Calculated properties

## fluorinated m-ZrO2(-111) with 18.0 F/nm², reaction ZrI* + 3 F* → Zr vacancy + ZrF3I(g) at a top Zr atom (originally bonded to 6 F; already out on the surface, 6.4 Å from its lattice site), with surface reconstruction, 1.33 nm² surface cell
ωB97M-V//r2SCAN+rVV10 results
remark: not checked against measurements; the surface has many rebuilt forms, and lower ones may exist; the surface is metastable, as it has a lower form
etch product desorption energy: 2.53 eV